DFT results

1. hcp Ag (space group P63/mmc), -1% biaxial strain in the (0001) plane: revPBE+D3(BJ) (remark: without LO-TO splitting) highest optical phonon frequency at Γ 198 cm^-1
2. ordered Sn0.25Si0.75O2 (space group No. 65): GGA-PBEsol (remark: without LO-TO splitting) highest optical phonon frequency at Γ 893 cm^-1
3. ordered GaP0.5Sb0.5 (space group No. 115), +1.5% biaxial strain in (001), no Poisson relaxation: GGA-PBEsol (remark: without LO-TO splitting) highest optical phonon frequency at Γ 308 cm^-1
4. Be3Na2S4 (space group No. 187): GGA-PBE (remark: doubtful; without LO-TO splitting) highest optical phonon frequency at Γ 774 cm^-1
5. IGZO (space group No. 160), +2.4% biaxial strain in (0001), no Poisson relaxation: GGA-PBEsol (remark: without LO-TO splitting) highest optical phonon frequency at Γ 591 cm^-1
6. zirconium diselenide (space group No. 164): PBE+D3(BJ) (remark: without LO-TO splitting) highest optical phonon frequency at Γ 250 cm^-1
7. Na3BiO4 (space group I-42m): GGA-PBE (remark: without LO-TO splitting) highest optical phonon frequency at Γ 596 cm^-1
8. gallium antimonide, sheet: PBE+D3(BJ) (remark: without LO-TO splitting) highest optical phonon frequency at Γ 255 cm^-1
9. Fe2Co3Ni3 (space group P4mm): EAM (force field) (remark: without LO-TO splitting) highest optical phonon frequency at Γ 311 cm^-1
10. Al4P2AsSb (space group Pmm2), +1% uniaxial strain along [100]: GGA-PBE (remark: without LO-TO splitting) highest optical phonon frequency at Γ 387 cm^-1
11. MgGe2ZrO5 (space group P3m1): rVV10 (remark: without LO-TO splitting) highest optical phonon frequency at Γ 674 cm^-1
12. AlCuPt (space group No. 156): EAM (force field) (remark: doubtful: it relaxed to a cell whose proportions differ from the given one's by over 8%; without LO-TO splitting) highest optical phonon frequency at Γ 281 cm^-1